α-cristobalite SiO2(101) with 4.9 single silanols per nm², band of the Si-O stretch of OH bonded to Hf and Si (one mode per cell) at the reacting site after the step Hf-O-H* + ZrCl4 → Hf-O-ZrCl3* + HCl (earlier: HfCl4 binds at O-H and loses Cl as HCl, then H2O replaces the grafted group's Cl with OH, releasing HCl (three times)), 1.6 nm² cell / PBEsol (remark: such values missed their lab check in r2SCAN+rVV10; the product may have lower forms; less sure, as it couples to atoms that were held) / wave number (harmonic) 802 1/cm
a-Si₃N₄ with NH₂ and NH surface densities of 4.3 and 4.3 nm⁻², band of the rock of CH3 bonded to Si (mixed with the wag of NH2 bonded to Si; the 4th highest in wavenumber of 4 such; one mode per cell) at the reacting site after the step N-H* + SiMe3(NMe2) → N-SiMe3* + HNMe2, 1.2 nm² supercell / r2SCAN+rVV10 (remark: such values missed their lab check in r2SCAN+rVV10; one small patch, and a learned potential made the glass; the product may have lower forms) / wave number (harmonic) 661 1/cm / harmonic wavenumber ν̃ of the deuterated analogue (D instead of H) 498 1/cm